crystal  system  theory  remark  stable charge state at the VBM of amorphous InGa$_3$Zn$_2$O$_8$ [e]  thermodynamically stable charge state for E$_F$ at the a-InGa$_3$Zn$_2$O$_8$ CBM [e]
N replacing O near the interface of an amorphous HfO$_2$ layer on amorphous InGa$_3$Zn$_2$O$_8$  at a depth of 0.1 Å in amorphous InGa$_3$Zn$_2$O$_8$ from interface 1, with 2 Hf and 1 In nearest neighbors  TASK  one site in one model; shallow levels aren't counted; includes a wider rearrangement of the stack; a more oxidized form may be more stable  5  -1